Ti(N(CH3)2)N adsorbed on N/Ti-terminated TiN(100)
functional: rev-vdW-DF2
d_min(Ti–N), adsorbate Ti to surface N: 1.97 Å
d_min(Ti_ads-Ti_surf): 2.76 Å
d_min(N–Ti), adsorbate N to surface Ti: 1.91 Å
r_max(Ti–N), adsorbate-internal bonds: 2.04 Å
r_max(C–N), adsorbate-internal bonds: 1.47 Å